Simulation summary

Crystal & Symmetry & Case & Method & Remark & Result & expt. \\
\hline
HfO$_6$Sr$_4$ & R$\bar{3}$c & evaluated at temperature T = 600 K & DFT-r2SCAN & - & median heat-carrier MFP 8.4 nm; median heat-carrier speed 2.5 km s⁻¹; median relaxation time of heat-carrying phonons 2.8 ps & - \\
C3H6LiO7P & P-1 & - & r²SCAN+rVV10 & - & specific isochoric heat capacity c$_v$ at T = 298 K 1.10 J g⁻¹ K⁻¹ & - \\
AuLa$_2$OP$_2$ & C2/m & - & r²SCAN+SOC & The undoped crystal's own electrons and holes change the coefficient by 10 μV/K or more up to 10¹⁹ per cm³ at 300 K, up to 10²⁰ at 600 K and up to 10²⁰ at 900 K, and the second set's often at heavier doping and lower temperature too. Those values, of which some even have their sign reversed, hang on the gap, and on giving electrons and holes the same relaxation time. r2SCAN usually makes a gap too narrow. HSE06 gives these bands a gap of 0.18 eV & electrical conductivity per relaxation time σ/τ of the undoped material in its most conductive direction at 300 K 3.0 ×10¹⁸ per Ω m s; electrical conductivity per relaxation time σ/τ of the undoped material in its most conductive direction at 600 K 8.1 ×10¹⁸ per Ω m s; electrical conductivity per relaxation time σ/τ of the undoped material in its most conductive direction at 900 K 16 ×10¹⁸ per Ω m s; second-largest principal value of intrinsic σ/τ at 300 K 2.3 ×10¹⁸ per Ω m s; second-largest principal value of intrinsic σ/τ at 600 K 7.8 ×10¹⁸ per Ω m s; second-largest principal value of intrinsic σ/τ at 900 K 13 ×10¹⁸ per Ω m s & - \\
barium magnesium niobate (Ba$_3$MgNb$_2$O$_9$) & P$\bar{3}$m1 & evaluated at temperature T = 600 K & DFT-r2SCAN & - & cubic-to-harmonic force ratio in percent at classical thermal displacements 19; Γ$_{4ph}$ as a percentage of Γ$_{total}$ for heat-carrying phonons 11; wave-like tunneling share of κ$_L$ in percent 25 & - \\
alpha-bismuth telluride & - & evaluated at temperature T = 300 K & r²SCAN+rVV10 & - & lattice thermal conductivity κ$_L$ in the a direction 2.2 W m-1 K-1; κ$_{ph}$ ∥ b 2.2 W m-1 K-1; κ$_L$,c 0.74 W m-1 K-1 & thermal conductivity = 2 W/(m K) (single crystal, 2.3e+19 carriers per cm³, in the basal plane, 300 K, n-type), thermal conductivity = 0.7 W/(m K) (along c, 300 K, lattice part) \\
Sr6YFe(BO3)6 & R-3 & - & r²SCAN+U & - & 298 K rms displacement ⟨u_c²⟩^(1/2) of strontium atoms 0.083 Å; rms thermal displacement of Sr atoms normal to the c axis at 298 K 0.085 Å; 298 K rms displacement ⟨u_c²⟩^(1/2) of yttrium atoms 0.068 Å; rms thermal displacement of Y atoms normal to the c axis at 298 K 0.075 Å; 298 K rms displacement ⟨u_c²⟩^(1/2) of iron atoms 0.067 Å; rms thermal displacement of Fe atoms normal to the c axis at 298 K 0.071 Å & - \\
Ge$_2$LaO$_7$Sc & C2 & evaluated at temperature T = 600 K & DFT-r2SCAN & - & frequency below which phonons contribute 50% of κ$_L$ 64 cm^-1; frequency below which phonons contribute 90% of κ$_L$ 320 cm^-1 & - \\
Co$_7$NiSi$_{16}$ & Fm$\bar{3}$m & - & DFT-r2SCAN & - & electron–phonon coupling constant λ 0.33; relative contribution of the three lowest phonon branches to λ 13 %; superconducting transition temperature 0.00 K; superconducting critical temperature T$_c$ (anisotropic calculation) 0.10 K; Sommerfeld constant γ including the electron-phonon factor (1 + λ) 21 mJ/(K² mol of formula units); electronic density of states N(E$_F$) for both spin directions 0.28 per eV per atom & - \\
rubidium perbromate (RbBrO$_4$) & Pnma & - & DFT-r2SCAN & - & position of the strongest infrared absorption band 872 cm^-1; integrated intensity of the strongest infrared absorption band 335 km/mol; sum of infrared (IR) band intensities 1296 km/mol; highest longitudinal-optic (LO) polar mode frequency 931 cm^-1 & - \\
Ge4TeSe3 & Pmn21 & - & r²SCAN+rVV10 & - & formation energy from the elements -0.13 eV atom⁻¹ & - \\
barium tetrafluoroborate (Ba(BF$_4$)$_2$) & C2/m & - & DFT-r2SCAN & - & mean on-site force constant Φ$_{ii}$ of Ba 85 N/m; mean on-site force constant Φ$_{ii}$ of B 594 N/m; mean on-site force constant Φ$_{ii}$ of F 221 N/m & - \\
Mg2ZnO3 & P-3m1 & - & DFT-r2SCAN & - & formation energy from the elements -2.49 eV atom⁻¹ & - \\
yttrium oxytungstate (Y$_2$WO$_6$) & P2$_1$2$_1$2$_1$ & evaluated at temperature T = 600 K & DFT-r2SCAN & - & cubic-to-harmonic force ratio in percent at classical thermal displacements 20; Γ$_{4ph}$ as a percentage of Γ$_{total}$ for heat-carrying phonons 7; wave-like tunneling share of κ$_L$ in percent 34 & - \\
Ag$_2$MgSe$_4$Si & I$\bar{4}$2m & hole carriers & HSE06+SOC & - & thermoelectric power at 300 K and a carrier density of 1e+18 cm⁻³ 594 μV/K; thermoelectric power at 300 K and a carrier density of 1e+19 cm⁻³ 400 μV/K; thermoelectric power at 300 K and a carrier density of 1e+20 cm⁻³ 219 μV/K; thermoelectric power at 300 K and a carrier density of 1e+21 cm⁻³ 72 μV/K & - \\
CaBe2N2 & I4/mcm & - & DFT-r2SCAN & - & Raman shift of the strongest line 272 cm^-1; percentage contribution of the strongest mode to the total integrated Raman intensity 34; Raman scattering efficiency S of the strongest mode 30 ×10⁻⁹ per cm per sr; total Raman scattering efficiency S 89 ×10⁻⁹ per cm per sr; isotropic average of the electronic dielectric tensor 4.77 & - \\
DyP$_5$ & P2$_1$/m & - & DFT-r2SCAN & - & highest longitudinal-optic (LO) polar mode frequency 485 cm^-1 & - \\